With r²SCAN on r²SCAN+rVV10 geometries, we obtain for a surface Co atom (bonded to 7 Si, and to S of the adsorbate; 0.3 Å below the adsorbate-free surface's top heavy atom) beside intact adsorbed EtSH on CoSi₂(111) (bare, Si-Co-Si termination) (coverage 0.91 × 10¹⁴ cm⁻²) a Bader charge on Co in the ground state of -0.66 e and a Bader charge of Co with the core hole (hole charge included) of -0.45 e.

With DFT-PBEsol, we obtain for Al₀.₇₅Sc₀.₂₅N with 12.5% cation-site Zr doping compensated by 4.17% cation-site vacancies in the layered-hexagonal (h-BN-type) phase, layers held planar (0 GPa, Al₂₈Sc₁₂Zr₆N₄₈ quasirandom supercell, single configuration) (remark: not checked against measurements) an a-axis lattice constant of 3.462 Å and a cell length c of 4.341 Å.

With r²SCAN+rVV10, we obtain for cubic zinc-blende GaN with Ge substituted on 12.5% of the cation sites and 4.17% of the cation sites left vacant for charge compensation (0 GPa, Ga₄₀Ge₆N₄₈ quasirandom supercell, single configuration) (remark: not checked against measurements) an a-axis lattice constant of 4.480 Å.

Calculations on aqueous complex formation ([Co(H₂O)₆]^2+ + HPO₄^2- = [Co(HPO₄)(H₂O)₅] + H₂O) (ligand, in any protonation state: phosphate) with ωB97M-V/SMD//B3LYP-D4 with no outer waters (remark: this method missed its lab check; the method's mean absolute error on like measurements is 8.1 log units; a structure keeps a stray imaginary mode) yield a decadic logarithm of the complexation constant at 25 °C of 12.8 and a standard Gibbs energy of reaction (Δ_rG°) at 25 °C of -73.2 kJ mol⁻¹.

With r²SCAN with HSE06 band edges + a hydrogenic model with r²SCAN's band mass, we obtain for interstitial Li in alpha-Al2O3 [R-3c] (remark: a lower state may be missing; the host's gap may be too narrow) a trap level E_t − E_v (+/0) of 8.06 eV and a trap depth E_c − E_t (+/0) of 0.05 eV.

With r²SCAN-D4//ωB97X-D3(BJ), we obtain for the gas-phase ion-pair formation e⁻ + MoCl2(OMe) → MoCl(OMe)⁺ + Cl⁻ + e⁻ (remark: not checked against measurements) a thermochemical onset at 0 K of 8.02 eV.

Calculations on the reaction cyclo[CH2CH2CH2CHCHCH]* → chd* + H* on Si-terminated Mo5Si3(110) (chd: 1,3-cyclohexadiene) with optB88-vdW//rev-vdW-DF2 (remark: not checked against measurements) yield a reaction energy E_rxn, non-interacting separate adsorbates of -0.30 eV.

Calculations on the •C≡Si3 defect near the SiO₂/4H-SiC(11-20) interface (0.8 Å into the 4H-SiC from interface 1, total charge 0, reaction: C• + H2 → C-H + H) with DFT-HSE06 (remark: one path at one site in one model; this method missed its lab check) yield an initial-state energy, E_IS, with the lone neutral dangling bond and H₂ in the gas phase as the energy zero of 0.27 eV, an apparent activation energy relative to the separated neutral dangling bond and gas-phase H₂ of 0.60 eV, a FS energy referenced to the separated reactants, neutral dangling bond and gas-phase H₂ of 0.13 eV and a total-energy change from separated reactants to separated products of 0.06 eV.